DFT results

NaY3F10 (space group Fm-3m, no. 225) by DFT (r2SCAN) -> electron density of states mass 0.79 m_e, effective density of conduction states at 300 K 1.8e+19 per cm³, distance to the next conduction band 1.26 eV, hole mass 19 m_e, hole density of states mass 23 m_e, effective density of valence states at 300 K 2.7e+21 per cm³
YCrF5 (space group P2_1/c, no. 14) by r²SCAN+U -> elastic constant (C44) 11.5 GPa, elastic constant (C55) 11.9 GPa, elastic constant (C66) 41.7 GPa, elastic constant (C15) -4.6 GPa, elastic constant (C25) 2.6 GPa, elastic constant (C35) -15.6 GPa